With r2SCAN ΔSCF on r2SCAN+rVV10 geometries, we obtain for a P atom (bonded to 3 O and C) of intact adsorbed BuPO3H2 on dried amorphous SiO2, with strained, exposed Si and 1.4 free OH per nm² (coverage 0.69 per nm²) (remark: not checked against measurements; one small patch, and a learned potential made the glass; the surface is metastable, as it has a lower form; at best metastable, as a reacted form is lower) a core-level P 2p3/2 binding-energy shift (relative to P bonded to 3 O and C in gaseous BuPO3H2) of 1.36 eV, an initial-state part of the P 2p3/2 shift (relative to P bonded to 3 O and C in gaseous BuPO3H2) of 2.27 eV and a final-state (screening) part of the P 2p3/2 shift (relative to P bonded to 3 O and C in gaseous BuPO3H2) of -0.91 eV.
With PBEsol ΔSCF on r2SCAN+rVV10 geometries, we obtain for a P atom (in Cl2P; bonded to 2 Cl, and to O and Ir of the surface) of reacted PCl3 (split into Cl2P (on Ir and O) and Cl (on Ir)) on Ir(111) with a quarter monolayer of O adsorbed at fcc hollows in a (2×2) pattern (coverage 0.98 per nm²) (remark: not checked against measurements; other products may be lower) a P 2p3/2 binding energy shift relative to P bonded to 3 Cl in gas-phase PCl₃, with the work function of the adsorbate-free surface added of -2.19 eV.
Calculations on a P atom (bonded to 3 H, and to Cu of the surface) of intact adsorbed PH3 on bare Cu(111) (coverage 1.14 per nm²) with r2SCAN ΔSCF on r2SCAN+rVV10 geometries (remark: not checked against measurements) yield a P 2p3/2 binding energy shift relative to P bonded to 3 H in gas-phase PH₃, with the work function of the adsorbate-free surface added of -1.17 eV, a P 2p3/2 BE shift due to initial-state effects, relative to P with bonds to 3 H in PH₃ vapor, with the adsorbate-free surface's WF added of 2.03 eV and a final-state (FS) term of the P 2p3/2 CLS (ref. P bound to 3 H in PH₃ gas, adsorbate-free surface WF added) of -3.20 eV.
With HSE06 ΔSCF on r2SCAN+rVV10 geometries, we obtain for a P atom (in F4P; bonded to 4 F, and to O of the surface) of reacted PF5 (split into F4HOP (with OH from the slab, with no bond to the surface) and F (on Al)) on hydroxylated α-Al2O3(0001), with 15.3 bridging OH per nm² (coverage 0.73 per nm²) (remark: not checked against measurements; other products may be lower) a P 2p3/2 BE shift from P with 5 bonded F neighbors in PF₅ vapor of -3.24 eV.
With PBEsol ΔSCF on r2SCAN+rVV10 geometries, we obtain for a P atom (bonded to 3 Rh of the surface) of reacted PCl3 (split into P (on Rh) and 3 × Cl (on Rh)) on pristine rhodium (111) substrate (coverage 1.01 per nm²) (remark: not checked against measurements; other products may be lower) a P 2p3/2 binding energy shift relative to P bonded to 3 Cl in gas-phase PCl₃, with the work function of the adsorbate-free surface added of -5.72 eV.
With PBEsol ΔSCF on r2SCAN+rVV10 geometries, we obtain for a P atom (in PH2; bonded to 2 H, and to 2 Si of the surface) of reacted PH3 (split into PH2 (on Si) and H (on Si)) on pristine NiSi(010) in the Pnma setting with b as the smallest lattice parameter (coverage 0.89 per nm²) (remark: not checked against measurements; the thin slab distorts; the surface is metastable, as it has a lower form; other products may be lower) a P 2p3/2 binding energy shift relative to P bonded to 3 H in gas-phase PH₃, with the work function of the adsorbate-free surface added of -2.03 eV.
With PBEsol ΔSCF on r2SCAN+rVV10 geometries, we obtain for a P atom (in C4H10O3P; bonded to 3 O and C) of reacted BuPO3H2 (split into C4H10O3P (on Hf) and H (on O)) on OH-terminated m-HfO₂(-111) (terminal OH: 2.3 nm⁻², bridging OH: 2.3 nm⁻²) (coverage 0.76 per nm²) (remark: not checked against measurements; other products may be lower) a core-level P 2p3/2 binding-energy shift (relative to P bonded to 3 O and C in gaseous BuPO3H2) of -0.95 eV.
Calculations on a P atom (bonded to 3 H, and to Ni of the surface) of intact adsorbed PH3 on bare NiAl(110) (coverage 1.08 per nm²) with RPBE ΔSCF on r2SCAN+rVV10 geometries (remark: not checked against measurements) yield a P 2p3/2 binding energy shift relative to P bonded to 3 H in gas-phase PH₃, with the work function of the adsorbate-free surface added of -1.53 eV.
Calculations on a P atom (in ClP; bonded to Cl, and to O and 2 Ru of the surface) of reacted PCl3 (split into ClP (on O and Ru) and 2 × Cl (on Ru)) on Ru(0001)-(2×2) with 0.25 ML of O in hcp sites (coverage 0.99 per nm²) with r2SCAN ΔSCF on r2SCAN+rVV10 geometries (remark: not checked against measurements; other products may be lower) yield a P 2p3/2 binding energy shift relative to P bonded to 3 Cl in gas-phase PCl₃, with the work function of the adsorbate-free surface added of -4.20 eV, a P 2p3/2 BE shift due to initial-state effects, relative to P with bonds to 3 Cl in PCl₃ vapor, with the adsorbate-free surface's WF added of -0.87 eV and a final-state (FS) term of the P 2p3/2 CLS (ref. P bound to 3 Cl in PCl₃ gas, adsorbate-free surface WF added) of -3.33 eV.